First-principles data

formula; space group; functional; result
KMo(BO₃)₂; No. 148; r²SCAN+U; "dNN(B–O) 1.37 angstrom; dNN(Mo–O) 1.95 angstrom; dNN(K–O) 2.84 angstrom"
Sr₈Bi₄OF₂; No. 139; r²SCAN+rVV10; "slope of Eg versus pressure -33.6 meV/GPa; calculated hydrostatic deformation potential of the gap (dE_g/dlnV) 1.46 eV; calculated rate of change of the minimum vertical gap with the natural logarithm of volume 1.46 eV; K 43.3 GPa"
CuIn3P2Te2; P-4m2; r²SCAN+SOC; "spin splitting of the valence band 1 meV; valence-band spin-splitting strength αv 0.20 eV Å; SOC-induced conduction-band spin splitting 0.00 meV"
Y₃ScMg₂; No. 123; DFT-r2SCAN; density 3.52 g/cc
SrLa2P2N6; P-1; DFT-r2SCAN; "N 2p electron count per atom (filled states) 4.2; N 2p-band center vs. VBM (occupied states) -2.54 eV"
MgAu₈Ge₂; No. 12; DFT-r2SCAN; "⟨q_Bader⟩(Mg) 1.66 e; ⟨q_Bader⟩(Au) -0.35 e; ⟨q_Bader⟩(Ge) 0.56 e"
RbAs₄F₁₃; No. 82; DFT-r2SCAN; "magnitude of the As quadrupole coupling constant 203 MHz; highest-frequency As NQR line 101 MHz"
zuktamrurite (iron diphosphide); -; DFT-r2SCAN; "C44 115 GPa; C55 215 GPa; C66 211 GPa"
K₃HgF₆; No. 14; DFT-r2SCAN; volume per atom 18.3 Å3/atom
AgTaO₃ (silver tantalate); No. 167; DFT-r2SCAN; K0 194 GPa
Zr₃S; No. 82; DFT-r2SCAN; "⟨q_Bader⟩(Zr) 0.57 e; ⟨q_Bader⟩(S) -1.71 e"
La2RuAl3; P63/mmc; DFT-r2SCAN; "Al 3p electron count per atom (filled states) 2.1; occupied Al 3p band center relative to the Fermi level -2.58 eV"